| formula | case | functional | remark | result |
|---|---|---|---|---|
| gas-phase reaction BMe2(NH2) → BMe2 + NH2 | - | CCSD(T)//PBE0-D3(BJ) | not checked against measurements | bond dissociation enthalpy at 298 K 566.7 kJ mol⁻¹ |
| gas-phase reaction GaMe3(OH2) → GaMe3 + H2O | - | r2SCAN-D4//PBE0-D3(BJ) | this method missed its lab check | bond dissociation enthalpy at 298 K 41.2 kJ mol⁻¹ |
| gas-phase reaction Ru(C6H6)(dmbd) → Ru(C6H6) + dmbd | dmbd: 2,3-dimethylbutadiene | ωB97M(2)//PBE0-D3(BJ) | not checked against measurements; far from the other functionals | bond dissociation enthalpy at 298 K 400.7 kJ mol⁻¹ |
| the gas-phase reaction SnCl2(AsH3) → SnCl2 + AsH3 | - | CCSD(T)//PBE0-D3(BJ) | not checked against measurements | bond dissociation enthalpy at 298 K 30.3 kJ mol⁻¹ |
| gas-phase reaction InMe2(CH2Ph) → InMe2 + CH2Ph | - | ωB97M-V//PBE0-D3(BJ) | not checked against measurements | bond dissociation enthalpy at 298 K 220.2 kJ mol⁻¹; ΔG (298 K, 1 bar) 167 kJ mol⁻¹; ΔG (500 K, 1 bar) 128 kJ mol⁻¹; ΔG (700 K, 1 bar) 88 kJ mol⁻¹ |
| the gas-phase reaction CuCp(C2Me2) → CuCp + butyne | C2Me2: 2-butyne, butyne: 2-butyne | CCSD(T)//PBE0-D3(BJ) | - | bond dissociation enthalpy at 298 K 183.6 kJ mol⁻¹ |
| gas-phase reaction SnCl3(OtBu) → SnCl3 + OtBu | - | ωB97M-V//PBE0-D3(BJ) | not checked against measurements | bond dissociation enthalpy at 298 K 310.2 kJ mol⁻¹; ΔG (298 K, 1 bar) 255 kJ mol⁻¹; ΔG (500 K, 1 bar) 216 kJ mol⁻¹; ΔG (700 K, 1 bar) 176 kJ mol⁻¹ |
| gas-phase reaction SnH2(OMe2) → SnH2 + Me2O | - | r2SCAN-D4//PBE0-D3(BJ) | not checked against measurements | bond dissociation enthalpy at 298 K 68.2 kJ mol⁻¹ |
| gas-phase reaction Cu(nacnac)(CNMe) → Cu(nacnac) + CNMe | CNMe: methyl isocyanide, nacnac: N,N'-dimethyl-2,4-pentanediiminato | CCSD(T)//PBE0-D3(BJ) | - | bond dissociation enthalpy at 298 K 138.2 kJ mol⁻¹ |
| gas-phase reaction Pt(CO)3(CNMe) → Pt(CO)2(CNMe) + CO | CNMe: methyl isocyanide | ωB97M-V//PBE0-D3(BJ) | not checked against measurements | bond dissociation enthalpy at 298 K 45.6 kJ mol⁻¹; ΔG (298 K, 1 bar) -3 kJ mol⁻¹; ΔG (500 K, 1 bar) -37 kJ mol⁻¹; ΔG (700 K, 1 bar) -71 kJ mol⁻¹ |
| gas-phase reaction Al(NHMe)3 → Al(NHMe)2 + NHMe | - | ωB97M-V//PBE0-D3(BJ) in PySCF | not checked against measurements | bond dissociation enthalpy at 298 K 421.0 kJ mol⁻¹ |
| gas-phase reaction GeH2(NCMe) → GeH2 + MeCN | NCMe: acetonitrile | ωB97M(2)//PBE0-D3(BJ) | not checked against measurements | bond dissociation enthalpy at 298 K 65.2 kJ mol⁻¹ |
| gas-phase reaction Ni(CO)3(py) → Ni(CO)2(py) + CO | py: pyridine | CCSD(T)//PBE0-D3(BJ) | - | bond dissociation enthalpy at 298 K 120.9 kJ mol⁻¹ |
| gas-phase reaction Ge(hfac)2 → Ge(hfac) + hfac | hfac: hexafluoroacetylacetonato | ωB97M-V//PBE0-D3(BJ) | not checked against measurements | bond dissociation enthalpy at 298 K 320.0 kJ mol⁻¹; ΔG (298 K, 1 bar) 259 kJ mol⁻¹; ΔG (500 K, 1 bar) 214 kJ mol⁻¹; ΔG (700 K, 1 bar) 169 kJ mol⁻¹ |
| gas-phase reaction GeCl3(OSiH3) → GeCl3 + OSiH3 | - | CCSD(T)//PBE0-D3(BJ) | not checked against measurements | bond dissociation enthalpy at 298 K 437.0 kJ mol⁻¹ |
| gas-phase reaction Se(OEt)2 → Se(OEt) + OEt | - | ωB97M(2)//PBE0-D3(BJ) | not checked against measurements | bond dissociation enthalpy at 298 K 247.6 kJ mol⁻¹ |
| gas-phase reaction SiPh(OMe)3 → SiPh(OMe)2 + OMe | - | CCSD(T)//PBE0-D3(BJ) | not checked against measurements | bond dissociation enthalpy at 298 K 518.5 kJ mol⁻¹ |
| gas-phase reaction Lu(NH2)3 → Lu(NH2)2 + NH2 | - | PBE0-D3(BJ) | not checked against measurements | bond dissociation enthalpy at 298 K 386.3 kJ mol⁻¹; reaction entropy at 298 K and 1 bar 167 J/(mol K) |
| gas-phase reaction Si(NMe2)3(OiPr) → Si(NMe2)3 + OiPr | - | ωB97M-V//PBE0-D3(BJ) | not checked against measurements | bond dissociation enthalpy at 298 K 521.4 kJ mol⁻¹; ΔG (298 K, 1 bar) 457 kJ mol⁻¹; ΔG (500 K, 1 bar) 413 kJ mol⁻¹; ΔG (700 K, 1 bar) 368 kJ mol⁻¹ |
| gas-phase reaction Cr(guan)3 → Cr(guan)2 + guan | guan: N,N'-diisopropyl-2-dimethylamidoguanidinato | PBE0-D3(BJ) | not checked against measurements | bond dissociation enthalpy at 298 K 227.0 kJ mol⁻¹; reaction entropy at 298 K and 1 bar 256 J/(mol K) |
| gas-phase reaction TaF4(NH2) → TaF4 + NH2 | - | PBE0-D3(BJ) | not checked against measurements | bond dissociation enthalpy at 298 K 399.1 kJ mol⁻¹; reaction entropy at 298 K and 1 bar 167 J/(mol K) |
| gas-phase reaction PMe2(NEt2) → PMe2 + NEt2 | - | PBE0-D3(BJ) | not checked against measurements | bond dissociation enthalpy at 298 K 271.8 kJ mol⁻¹; reaction entropy at 298 K and 1 bar 192 J/(mol K) |
| gas-phase reaction Al(CH2tBu)Cl2 → AlCl2 + CH2tBu | - | ωB97M(2)//PBE0-D3(BJ) | not checked against measurements | bond dissociation enthalpy at 298 K 340.7 kJ mol⁻¹ |
| gas-phase reaction GaMe2(O2CH) → GaMe2 + O2CH | - | PBE0-D3(BJ) | not checked against measurements | bond dissociation enthalpy at 298 K 467.5 kJ mol⁻¹; reaction entropy at 298 K and 1 bar 187 J/(mol K) |